Calculated properties

formula & symmetry & system & method & remark & result & lab value \\
\hline
Cu2CdSiTe4 & Ama2 & +2.25% shear strain between [100] and [010] & PBEsol+D3(BJ) & - & mh* (harmonic average over directions) 0.161 m₀ & - \\
PbHg3S2Se2 & Fmm2 & - & LDA & - & mh* (harmonic average over directions) 0.959 m₀ & - \\
Zr2Pt2GaBi & I-42d & +2% biaxial strain in the (110) plane, other dimensions held & PBEsol & - & mh* (harmonic average over directions) 0.442 m₀; strain energy 15.58 meV/atom; ⟨σ∥⟩ (tension positive) 5.669 GPa & - \\
C14H10In2Cl4O4 & P-1 & - & LDA & doubtful & mh* (harmonic average over directions) 4.438 m₀ & - \\
SnGe2SiO8 & Cmmm & -1.6% uniaxial strain along [010] & PBEsol & - & mh* (harmonic average over directions) 1.346 m₀; strain energy 3.673 meV/atom; uniaxial stress (tension positive) -7.248 GPa & - \\
Tl2ZnF4 & I4/mmm & - & SG4 & - & mh* (harmonic average over directions) 1.623 m₀ & - \\
Au2CdSiS3Se & Cm & - & MVS & - & mh* (harmonic average over directions) 0.499 m₀; 50th-percentile optical transition energy 5.798 eV & - \\
CaMg5Se6 & C2/m & +1.6% biaxial strain in the (100) plane, other dimensions held & r2SCAN-L & - & mh* (harmonic average over directions) 0.462 m₀; strain energy 4.791 meV/atom; ⟨σ∥⟩ (tension positive) 2.304 GPa & - \\
Pb3GeS3Se & R3m & - & r2SCAN & - & mh* (harmonic average over directions) 0.151 m₀ & - \\
SrCuSeF & P4/nmm & - & PBEsol+D3(BJ) & doubtful & mh* (harmonic average over directions) 0.607 m₀ & - \\
KRbCd2Sb2Cl12 & C2 & - & LDA & doubtful & mh* (harmonic average over directions) 7.157 m₀ & - \\
CsLiZrF6 & P312 & +3% biaxial strain in the (0001) plane, other dimensions held & vdW-DF-cx & - & mh* (harmonic average over directions) 3.304 m₀ & - \\
C6H3Cl2NO2 & P2_1/m & at 4 GPa & SOGGA & - & mh* (harmonic average over directions) 3.334 m₀ & - \\
UNi2P2O10 & P-1 & - & PBEsol & doubtful & mh* (harmonic average over directions) 5.662 m₀ & - \\
C20H14MnO10 & P-1 & - & r2SCAN+rVV10 & doubtful & mh* (harmonic average over directions) 8.153 m₀ & - \\
Tl2TeS4 & C2/m & - & r2SCAN+D3(BJ) & - & mh* (harmonic average over directions) 0.523 m₀; Voigt–Reuss–Hill shear modulus 10.24 GPa; Young's modulus (Voigt–Reuss–Hill average) 26.28 GPa; Voigt-Reuss-Hill Poisson ratio ν_VRH 0.284 & - \\
La2CoAlO6 & R-3 & - & LDA & - & mh* (harmonic average over directions) 3.102 m₀ & - \\
BaSrHfS4 & Cmmm & +1% biaxial strain in the (001) plane & r2SCAN & doubtful & mh* (harmonic average over directions) 0.903 m₀ & - \\
SnGeSTe & Pm & +3% uniaxial strain along [010] & rev-vdW-DF2 & - & mh* (harmonic average over directions) 0.209 m₀; strain energy 3.357 meV/atom; uniaxial stress (tension positive) 1.365 GPa & - \\
C10H4N4S4 & P2_1/c & at 6 GPa & rVV10 & doubtful & mh* (harmonic average over directions) 0.787 m₀ & - \\
wurtzite gallium arsenide & - & -3% biaxial strain in the (11-20) plane & r2SCAN & - & mh* (harmonic average over directions) 0.174 m₀; strain energy 21.62 meV/atom; ⟨σ∥⟩ (tension positive) -5.064 GPa & unstrained GaAs (F-43m): hole mass = 0.5 m_e (298 K) \\
cubic perovskite barium metasilicate & - & - & LDA & - & mh* (harmonic average over directions) 0.844 m₀ & - \\
Al2Sn2O7 & C2/c & on the lattice of Al2Ge2O7 & PBEsol & - & mh* (harmonic average over directions) 1.087 m₀ & - \\
HgAlInS2Te2 & C2 & - & r2SCAN & - & mh* (harmonic average over directions) 0.345 m₀ & - \\
rhombohedral Ba2BiTaO6 & - & at 6 GPa & rSCAN & doubtful & mh* (harmonic average over directions) 0.395 m₀ & - \\
TiSn2SSe5 & P3m1 & - & SCAN & - & mh* (harmonic average over directions) 0.917 m₀ & - \\
perovskite SrBiO3 & - & -1.5% biaxial strain in the (010) plane & PBEsol & doubtful & mh* (harmonic average over directions) 0.926 m₀ & - \\
scandium oxybromide & C2/m & on the lattice of ScOI & rVV10 & doubtful & mh* (harmonic average over directions) 1.358 m₀ & - \\
CH4N2O & P21212 & at 0.5 GPa & rVV10 & - & mh* (harmonic average over directions) 3.388 m₀ & - \\
Sr2Sn & Pnma & - & MS2 & - & mh* (harmonic average over directions) 0.296 m₀ & - \\
Cs2HI & P4/mbm & -0.5% biaxial strain in the (001) plane & PBEsol & - & mh* (harmonic average over directions) 2.770 m₀; strain energy 0.189 meV/atom; ⟨σ∥⟩ (tension positive) -0.119 GPa & - \\
Cs3RbO2 & P-4m2 & - & r2SCAN & - & mh* (harmonic average over directions) 2.503 m₀ & - \\